Computed values

compound	case	theory	remark	log10(k_des/s⁻¹) at 200 °C	log10(k_des/s⁻¹) at 300 °C	log10(k_des/s⁻¹) at 400 °C
H2O(ads) on Rh(100)	-	detailed balance with unit sticking on rev-vdW-DF2	this method missed its lab check on binding energies	9.7	10.5	11.0
Zn(C2H5)(acac) adsorbed on the Pt(111) surface	acac: acetylacetonate	detailed balance with unit sticking on rev-vdW-DF2	this method missed its lab check on binding energies; a bond is so stretched that an adsorbate may be little more than its pieces; a pose with a barely broken bond is lower; some starts fell apart, so it may be short-lived	-5.8	-1.3	1.8
adsorbed CH3CH(CH3)NCHCH3 on θ-CuAl2(101) with mixed Al/Cu termination	-	detailed balance with unit sticking on r²SCAN+rVV10//rev-vdW-DF2	the same calculation in rev-vdW-DF2 missed its lab check on binding energies	4.1	6.6	8.3
(CH3)3CNH2 adsorbed on Hf/N-terminated HfN(100)	-	detailed balance with unit sticking on r²SCAN+rVV10//rev-vdW-DF2	the same calculation in rev-vdW-DF2 missed its lab check on binding energies	2.3	4.8	6.5
adsorbed CH3OH on Al-terminated NiAl(100)	-	detailed balance with unit sticking on optB88-vdW//rev-vdW-DF2	the same calculation in rev-vdW-DF2 missed its lab check on binding energies	5.6	7.4	8.6
cyclo[CH2CH2CH2CH2CH2CH2CHCH] on the Al/Cu-terminated η2-CuAl(001) surface (b < c < a setting)	-	detailed balance with unit sticking on rev-vdW-DF2	this method missed its lab check on binding energies	3.7	6.2	7.9
MoO2I* on tetragonal MoSi2(110) (Mo/Si termination)	-	detailed balance with unit sticking on r²SCAN+rVV10//rev-vdW-DF2	the same calculation in rev-vdW-DF2 missed its lab check on binding energies	-33.6	-24.5	-18.2
AlH2(dmap) adsorbed on Ni(111)	dmap: 1-dimethylamino-2-propoxide	detailed balance with unit sticking on optB88-vdW//rev-vdW-DF2	the same calculation in rev-vdW-DF2 missed its lab check on binding energies; some starts fell apart, so it may be short-lived	-7.0	-2.7	0.3